According to DFT (LDA), α-GeSe in Pnma has a calculated band gap of 0.22 eV. Experimentally, GeSe (Pnma) has a band gap of 1.1 eV (orthorhombic, indirect).

At the DFT-r2SCAN level, rock-salt ZrC shows a calculated band gap of 0.00 eV.